Simulation summary

PET-OMat-S (machine-learned potential) predicts that orthorhombic SrSn4Se4S in Immm, No. 71 has an average volume per atom of 28.0 A^3/atom.
PBEsol predicts that rhombohedral Li6WO6 in R-3, No. 148 (remark: without LO-TO splitting) has a top zone-centre optical mode of 776 cm^-1.
PET-OMat-S (machine-learned potential) predicts that orthorhombic Zr3Cr2Cu in Cmmm, No. 65 has an average volume per atom of 17.4 A^3/atom.
HISS predicts that trigonal GaB2NSb2 in P3m1, No. 156 has a K_0 of 121 GPa.